Simulation summary

Q: What does r²SCAN+rVV10 with independent particles and G0W0's gap, where absorption reaches 1 per μm give for MgInCl3 [Pm-3m]?
A: The threshold energy hν for an absorption coefficient of 1 per micron is 5.65 eV.

Q: What does DFT-r2SCAN give for Na2SiO3 [Cmc2_1]?
A: The formation enthalpy is -2.56 eV/atom.
Experimentally, Na2SiO3 (Cmc21) has a formation enthalpy of -383.91 kcal/mol (298 K).

Task: estimate the DFT-r2SCAN result for LaAgAl3 [I4mm].
Answer: formation enthalpy -0.47 eV/atom

Q: What does DFT-HSE06 give for α-Ga2O3?
A: The theoretical energy gap is 4.62 eV.
As measured, it has a band gap of 5.1 eV (α, corundum).

Q: What does r²SCAN+rVV10 give for Cs2CaF4 [I4/mmm]?
A: The frequency of the softest optical mode at the Brillouin-zone center is 56 cm-1 and the highest Γ-point phonon frequency including LO–TO splitting is 463 cm-1.

Task: estimate the DFT-HSE06 result for PbNbNBr4 [C2].
Answer: theoretical smallest direct gap 2.40 eV

Q: What does DFT-r2SCAN give for NaLiBr2 [Pmn2_1]?
A: The total (electronic + ionic) dielectric constant is 5.3.

Q: What does r²SCAN+rVV10 give for PbSnSe2 [Pmn2_1]?
A: The total magnetic moment per atom is 0.00 μB/atom.

Q: What does DFT-HSE06 give for NeCs2PdBr6 [Fm-3m]?
A: The theoretical smallest direct gap is 1.90 eV.

Task: estimate the r²SCAN+rVV10 result for PtZrSe4 [P2/c].
Answer: theoretical energy gap 0.86 eV

Task: estimate the DFT-HSE06 result for CaInCl4 [C2/m].
Answer: theoretical smallest direct gap 2.58 eV

Q: What does DFT-HSE06 give for KGeBrCl2 [P2_1/m]?
A: The theoretical energy gap is 3.94 eV.